Pt on Si's site near the interface of pseudomorphic Si0.75Ge0.25 on Si(001), 1.9 Å into the Si from interface 1, at a site bonded to 4 Si, Fermi level at the VBM of Si0.75Ge0.25, against fcc Pt and Si by DFT-r2SCAN (remark: one site in one model; not checked against measurements) -> E_form(q = +2) 0.55 eV, E_form(q = +1) 0.33 eV, E_form(q = 0) 0.29 eV, E_form(q = -1) 0.73 eV, E_form(q = -2) 1.46 eV
a-SiO2 (4.1 OH/nm²), band of the Si-O stretch of OH bonded to Si (mixed with the motion of the slab's own bonds; 4 modes per cell) at the reacting site before the step O-H* + SiH3(NiPr2) → O-SiH3* + HNiPr2, slab model with a cell area of 1.5 nm² by rev-vdW-DF2 (remark: one small patch, and a learned potential made the glass) -> mean length of the bonds involved in the stretch 1.631 angstrom
tetragonal SrTiO3 in I4/mcm, Re on Ti's site, net spin 2 μB at charge +1 and 3 μB at charge 0 by DD-r2SCAN (remark: depends on the cell's size; may include a distortion of the host itself; such values missed their lab check) -> relaxation energy in charge state +1, from the equilibrium geometry of charge state 0 0.92 eV, HR factor, q = +1, starting at the q = 0 geometry 17, energy of the effective phonon mode at charge +1, 1D configuration coordinate for the +1/0 transition 45 meV, relaxation energy in charge state 0, from the equilibrium geometry of charge state +1 0.88 eV, HR factor, q = 0, starting at the q = +1 geometry 16, energy of the effective phonon mode at charge 0, 1D configuration coordinate for the +1/0 transition 45 meV
interstitial H near the interface of SiO2 on Si(111), 0.8 Å into the amorphous SiO2 from interface 2, bonded to 1 O at charge +1, bonded to 1 Si at charge -1 by DFT-HSE06 (remark: one site in one model; this method missed its lab check; includes rebonding) -> mass-weighted atomic displacement on charge capture or emission, ΔQ (+1/-1) 8.1 amu^½ Å
amorphous indium gallium zinc oxide with an atomic ratio of In:Ga:Zn = 2:1:3, O atom (bonded to 3 In and 1 Zn at 2.00 to 2.27 Å), pristine, quenched model 3 by HSE06 on r2SCAN geometries (remark: such values missed their lab check; a learned potential made the glass) -> ¹⁷O QCC (C_Q) 4.46 MHz
SiHCl3 on clean β-Si3N4(0001), not dissociated, surface concentration 0.67E14 cm-2 by RPBE-D3//r2SCAN+rVV10 (remark: not checked against measurements; the surface is metastable, as it has a lower form; at best metastable, as a reacted form is lower in r2SCAN+rVV10) -> binding energy to the surface (negative if bound) -2.63 eV
Sn at the coherent twin boundary of a Σ3 (111)[1-10] symmetric tilt bicrystal of fcc Ir, replacing Ir, 5.21 solute atoms per nm² by DFT-r2SCAN -> minimum Sn–Ir separation 2.72 angstrom, Bader charge on the tin solute 1.17 e, grain boundary expansion relative to the clean boundary, measured along the boundary normal 0.14 angstrom
amorphous Ga2O3, O atom (bonded to 3 Ga; 3.48 Å from the defect) at interstitial H (charge +1; as a hydroxyl; nearest metals Ga at 2.4 Å, Ga at 2.4 Å, Ga at 2.5 Å, Ga at 2.5 Å and Ga at 2.6 Å) by DFT-r2SCAN (remark: such values missed their lab check; a learned potential made the glass) -> ¹⁷O QCC (C_Q) 6.82 MHz, electric field gradient asymmetry parameter 0.12
hydroxylated α-Al2O3(0001) with 15.3 bridging OH per nm², reaction O-H* + B(OiPr)3 → O-B(OiPr)2* + iPrOH (first ligand exchange), computational cell spanning 1.37 nm^2 by RPBE//r2SCAN+rVV10 (remark: not checked against measurements) -> binding energy of the reactant to the surface (negative if bound) 0.70 eV, reaction energy from separated reactants to separated products 0.87 eV, reaction energy from separated reactants to separated products at the most favorable site found 0.72 eV, E(adsorbed products before desorption) − E(separated reactants) 0.92 eV, desorption energy E_des of the gaseous product -0.05 eV
hexagonal NbN (niobium nitride) in P-6m2, oxygen interstitial migration, along the fastest direction [001], p(O2) = 1 bar, assuming a dilute solution and no compound formation by PBEsol + harmonic transition-state theory on rescaled r2SCAN geometries and vibrations (remark: not checked against measurements; a lower path may have been missed) -> common logarithm of the permeability coefficient in atoms per metre per second at 100 °C -26.3, common logarithm of the permeability coefficient in atoms per metre per second at 400 °C -6.7, common logarithm of the permeability coefficient in atoms per metre per second at 800 °C 2.4
HfZrO4 (hafnium zirconium oxide) in Pc, defect pair of silicon substituting for hafnium and a vacant oxygen site (SiHf–VO), polar orthorhombic phase, Hf and Zr in alternate (001) planes, charge -1, spin 1/2, on the O site with 2 Hf and 1 Zr at a mean 2.11 Å, about C1 symmetry, nucleus: O with 2 Zr at 2.05 to 2.13 Å and 1 Hf at 2.09 Å, 3.04 Å from the atom with the most spin by DFT-HSE06 -> integrated p spin density inside the atomic PAW sphere 0.004 electrons
titanium monosilicide (TiSi) in #62, potassium dopant on a titanium site, rich limits set by the pure elements or spontaneous vacancies, ignoring other compounds by optB86b-vdW on r2SCAN geometries (remark: not checked against measurements) -> defect formation energy of dissolved K, Ti-rich chemical potentials, bulk K reference 5.70 eV, defect formation energy of dissolved K, Si-rich chemical potentials, bulk K reference 4.15 eV
Al5Y3O12 garnet, lead substituting for yttrium (PbY), chemical potentials referenced to the elemental phases by DFT-HSE06 (remark: a hybrid suits this metal reservoir poorly; not checked against measurements) -> formation energy ΔEf with the Fermi level at the center of the bandgap 8.10 eV, preferred defect charge q with the electron chemical potential at mid-gap -1 e, defect formation energy of the +1 charge state for EF at the valence band edge 5.94 eV, defect formation energy of the 0 charge state for EF at the valence band edge 8.57 eV, defect formation energy of the -1 charge state for EF at the valence band edge 11.25 eV
Al(CH3)2Cl* + RuCl2(CO)3* -> Al(CH3)2Cl2* + RuCl(CO)3* on Al/Ru-terminated RuAl (110) by RPBE//rev-vdW-DF2 (remark: this method puts whole depositions too far uphill; a bond is so stretched that an adsorbate may be little more than its pieces) -> reaction energy at infinite separation of the adsorbed species -0.09 eV
bare Cu(111), one impact of a neutral 25 eV Xe atom, incident along the normal, on a line that passes 0.71 Å from Cu at the top and 1.90 Å from Cu at the top, slab at 0 K by r2SCAN molecular dynamics (remark: one trajectory, not a mean) -> kinetic energy of all atoms neither sputtered nor reflected at the end of the run (556 fs) 2.88 eV, rise in the system's potential energy when the run ends at 556 fs 5.49 eV, time-integrated power lost through damping to the surrounding solid at the end of the 556 fs trajectory 13.29 eV
Zr-site V in amorphous ZrB2, arithmetic mean over sites by DFT-r2SCAN (remark: not checked against measurements; a learned potential made the glass) -> E_f of the substitutional defect relative to bulk V and bulk Zr 0.88 eV